First-principles data

Task: estimate the r2SCAN meta-GGA result for La₂MnIr₃P₄ (lanthanum manganese iridium phosphide) (P-4m2).
Answer: density of states within about 0.2 eV of the Fermi level 0.413 states/eV per atom, shear modulus (Hill average) 86.12 GPa, Young's modulus (Hill average) 220.9 GPa, elastic constant C11 295.6 GPa, elastic constant C12 124.5 GPa and elastic constant C13 108.7 GPa

Q: What does r2SCAN+D3(BJ) give for Mg3LiAg2 (P4/mmm)?
A: The density of states within about 0.2 eV of the Fermi level is 0.301 states/eV per atom.

Task: estimate the DFT (PBEsol) result for Cu3In2Bi (Amm2).
Answer: density of states within about 0.2 eV of the Fermi level 0.338 states/eV per atom

Task: estimate the DFT (PBEsol) result for RuCo2NiAl2 (P3m1).
Answer: density of states within about 0.2 eV of the Fermi level 0.841 states/eV per atom, spin polarisation near the Fermi level 5.68 % and largest spin moment on one atom 0.732 μB

Task: estimate the vdW-DF3-opt1 result for Sn₃Si₅ (tin silicide) (Pmm2) (cell parameters taken from Ge₃Si₅).
Answer: density of states within about 0.2 eV of the Fermi level 0.091 states/eV per atom

Q: What does SCAN give for the Zr-Cr-Au compound Zr₂CrAu (P4/mmm) (cell parameters taken from Zr₂MoAu)?
A: The density of states within about 0.2 eV of the Fermi level is 0.855 states/eV per atom and the mean Fermi velocity is 3.412 10⁵ m/s.

Q: What does HSE06 hybrid DFT give for the Ti-Cu-Pt-Al compound TiCuPtAl (F-43m)?
A: The density of states within about 0.2 eV of the Fermi level is 0.172 states/eV per atom and the mean Fermi velocity is 2.688 10⁵ m/s.

Q: What does r2SCAN meta-GGA give for HgZr2Mo (P4/mmm)?
A: The density of states within about 0.2 eV of the Fermi level is 0.763 states/eV per atom and the mean Fermi velocity is 3.940 10⁵ m/s.

Task: estimate the r2SCAN meta-GGA result for LaNi₂AsN (Cmcm).
Answer: density of states within about 0.2 eV of the Fermi level 0.664 states/eV per atom

Task: estimate the PBEsol+SOC result for molybdenum monocarbide (P-6m2) (cell parameters taken from VC).
Answer: density of states within about 0.2 eV of the Fermi level 0.198 states/eV per atom

Task: estimate the DFT (PBEsol) result for Sc2AsSb (R-3m).
Answer: density of states within about 0.2 eV of the Fermi level 0.198 states/eV per atom and mean Fermi velocity 6.665 10⁵ m/s

Q: What does DFT (PBEsol) give for the Ta-Re-Ga compound TaRe₂Ga (P4/mmm)?
A: The density of states within about 0.2 eV of the Fermi level is 0.779 states/eV per atom and the mean Fermi velocity is 4.548 10⁵ m/s.